| compound | space group | method | average volume per atom [Å³/atom] |
|---|---|---|---|
| CdMnSeTe | No. 8 | DFT (PBEsol) | 28.6 |